According to GGA-PBEsol, Cu4Zn5 [I4/mmm] has an E_form of -0.08 eV/atom. According to GGA-PBEsol, Co2Ni3Si10 [Immm] has an average DOS within approximately ±0.4 eV of the Fermi level of 0.178 states/eV per atom. According to vdW-DF-cx, Zr4C2PSe [P-6m2] (remark: doubtful: it includes the strain energy of another functional's geometry) has an E_form of -1.27 eV/atom. According to r²SCAN, AgGe2As3 [Cc] has an E_form of 0.01 eV/atom.